Within DFT-LDA, orthorhombic Cs3Rb3ZnHg2Te3 (space group Imm2, No. 44) (remark: doubtful: it includes the strain energy of another functional's geometry) is found to have an energy relative to the composition-weighted average of CsRbHgTe and CsRbZnTe in their F-43m forms of 0.079 meV atom⁻¹.
As measured, AgAlS2 (chalcopyrite, I-42d) has a density of 3.94 g/cm³. Within r2SCAN meta-GGA, tetragonal AgAlS2 (space group P-4m2, No. 115) is found to have a density ρ of 3.910 g cm⁻³, an average nearest-neighbor distance of 2.341 angstrom, an a-axis lattice constant of 3.727 angstrom, a length of lattice vector c of 6.084 angstrom and an average of the 4 shortest interatomic distances from the S site of 2.412 angstrom.
Lu2YAlO6 (space group R-3) was studied in GGA-PBEsol, where its static εr equals 15.2.
Within GGA-PBEsol, Heusler MnCo2Si (space group Fm-3m, No. 225) (under biaxial strain of +1.5% in the (110) plane) is found to have a lowest ω_opt(Γ) (< 0 if imaginary) of 249.4 cm^-1.